First-principles data

aqueous cleavage of the Si-N bond of Si(NH2)2-NH in the ring Si(NH2)2NH(SiH2NH) (a cluster model of silicon nitride) by HF with H3O⁺, 3 further explicit waters, etchant at 1 mol/L, its parts already together, associative path / ωB97M-V/C-PCM//B3LYP-D4 (remark: this method missed its lab check; the change with temperature is unreliable; ωB97M-V's Si-N barriers are far below those from measured etch rates) / lg(k/s⁻¹) per bond from Eyring theory at 80 °C and c(preassociated etchant) = 1 mol/L 10.1
Ge-O bond breaking by HCl(aq) in GeO2 modeled as a GeCl2(OH)-OGeH3 cluster, 3 further explicit waters, etchant at 1 mol/L, its parts already together, associative path / r2SCAN-D4/SMD//B3LYP-D4 (remark: this method missed its lab check; the change with temperature is unreliable) / lg(k/s⁻¹) per bond from Eyring theory at 80 °C and c(preassociated etchant) = 1 mol/L 4.6
the aqueous cleavage of the Si-O bond of SiF3-OB(OH)3⁻ (a cluster model of borosilicate glass) by OH⁻, 3 further explicit waters, etchant at 1 mol/L, associative path / LC-ωPBE-D3(BJ)/SMD//B3LYP-D4 (remark: this method missed its lab check; the change with temperature is unreliable; continuum solvation is poor at so high a charge) / log10 of the Eyring rate constant per bond (s⁻¹) at 80 °C and 1 M etchant 3.0
aqueous cleavage of the Si-O bond of Si(OH)2-O in the ring Si(OH)2O(SiH2O)4 (a cluster model of SiO2) by HF, 3 further explicit waters, etchant at 1 mol/L, associative path / r2SCAN-D4/SMD//B3LYP-D4 (remark: this method missed its lab check; the change with temperature is unreliable) / log10 of the Eyring rate constant per bond (s⁻¹) at 80 °C and 1 M etchant 5.0
aqueous-phase oxidation by the HO2⁻ anion of the Ge–H bond in SiGe modeled as a GeH2(SiH3)–H cluster, 3 further explicit waters, etchant at 1 mol/L, one-step oxidation / ωB97M-V/C-PCM//B3LYP-D4 (remark: this method missed its lab check; the change with temperature is unreliable; B3LYP-D4 and ωB97M-V disagree, so the saddle may be misplaced; probably too high, as this functional overestimates saddles with a long O-O bond; ωB97M-V's barriers for Ge and SiGe are far above those from measured etch rates) / log10 of the Eyring rate constant per bond (s⁻¹) at 80 °C and 1 M etchant -9.9
Si-Ge bond breaking by NH3(aq) in SiGe modeled as a SiH2(GeH3)-GeH3 cluster, 3 further explicit waters, etchant at 1 mol/L, direct path with no adduct / LC-ωPBE-D3(BJ)/SMD//B3LYP-D4 (remark: this method missed its lab check; the change with temperature is unreliable; ωB97M-V's barriers for Ge and SiGe are far above those from measured etch rates) / log10 of the Eyring rate constant per bond (s⁻¹) at 80 °C and 1 M etchant -8.4
water-induced Si–O bond scission in aqueous Si(OH)3-OSi(OH)3 (a molecular model of SiO2), 1 further explicit water, in pure water, associative path / PBE0-D3(BJ)/SMD//B3LYP-D4 (remark: this method missed its lab check; the change with temperature is unreliable) / log10 of the pseudo-first-order Eyring rate constant per bond in s⁻¹ at 80 °C in pure water -4.1 / log10 of the pseudo-first-order Eyring rate constant per bond in s⁻¹ at 160 °C in pure water -2.7
hydrolysis of the Ge–H bond in the germanium cluster model GeH2(GeH3)–H in aqueous solution, 3 further explicit waters, in pure water, direct path with no adduct / PBE0-D3(BJ)/SMD//B3LYP-D4 (remark: this method missed its lab check; the change with temperature is unreliable; ωB97M-V's barriers for Ge and SiGe are far above those from measured etch rates) / log10 of the pseudo-first-order Eyring rate constant per bond in s⁻¹ at 80 °C in pure water -14.8 / log10 of the pseudo-first-order Eyring rate constant per bond in s⁻¹ at 160 °C in pure water -11.2
aqueous cleavage of the In-O bond of [In(OH)3-OSi(OH)3]⁻ (a cluster model of a silicate of In) by HF with H3O⁺, 3 further explicit waters, etchant at 1 mol/L, its parts already together, a path on which the metal first binds the new group / PBE0-D3(BJ)/SMD//B3LYP-D4 (remark: this method missed its lab check; the change with temperature is unreliable; the metal has fewer neighbors than in many solids, so may react far more easily than its film; the metal may hold too few waters; ωB97M-V's barriers on metals are below measured ones; forms with a further bridge, which can be much lower, were left out) / lg(k/s⁻¹) per bond from Eyring theory at 80 °C and c(preassociated etchant) = 1 mol/L 8.6
the aqueous cleavage of the Si-N bond of Si(OH)3-NHBH2 (a cluster model of SiBN) by HF, 3 further explicit waters, etchant at 1 mol/L, associative path / LC-ωPBE-D3(BJ)/SMD//B3LYP-D4 (remark: this method missed its lab check; the change with temperature is unreliable; ωB97M-V's Si-N barriers are far below those from measured etch rates) / log10 of the Eyring rate constant per bond (s⁻¹) at 80 °C and 1 M etchant 0.5
the aqueous cleavage of the B-F bond of [B(OH)2F-F]⁻ by water (helped by HF), 3 further explicit waters, etchant at 1 mol/L, dissociative path / ωB97M-V/C-PCM//B3LYP-D4 (remark: this method missed its lab check; the change with temperature is unreliable) / log10 of the Eyring rate constant per bond (s⁻¹) at 80 °C and 1 M etchant 2.1
aqueous cleavage of the Ge-Ge bond of Ge(GeH3)(OH)2-GeH3 (a cluster model of germanium) by water (helped by F⁻), 3 further explicit waters, etchant at 1 mol/L, direct path with no adduct / r2SCAN-D4/SMD//B3LYP-D4 (remark: this method missed its lab check; the change with temperature is unreliable; ωB97M-V's barriers for Ge and SiGe are far above those from measured etch rates) / log10 of the Eyring rate constant per bond (s⁻¹) at 80 °C and 1 M etchant -4.7